r2SCAN+rVV10 run on clean GaN(10-10) slab, Si atom (in H7NSi3; bonded to 3 H and N) of reacted trisilylamine (split into H7NSi3 (on N) and 2 × H (on Ga)), coverage 1.01 per nm² (remark: other products may be lower) finished: r(Si-H) = 1.48 angstrom, r(Si-N) = 1.76 angstrom, vertical distance above the highest heavy atom of the adsorbate-free surface = 4.1 angstrom
r2SCAN+rVV10 run on Si(100)-(2×1), with one NH2 and one H on each dimer, and every NH2 on the same side of the row, Si atom (in H2ISi; bonded to 2 H and I, and to N of the surface) of reacted SiH2I2 (split into H2ISi (on N) and I (with no bond to the surface)), coverage 0.85 per nm² (remark: other products may be lower) finished: r(Si-H) = 1.47 angstrom, r(Si-I) = 2.45 angstrom, distance from adsorbate Si to the bonded surface N atom = 1.81 angstrom, vertical distance above the highest heavy atom of the adsorbate-free surface = 1.5 angstrom